Calculations on a neutral N vacancy (next to 3 Nb and 3 Zr) in Hf2Zr2NbN5 in R3m (40-atom cell, from the pure elements) with MACE-MPA-0 (machine-learned potential) yield a formation energy of 1.82 eV.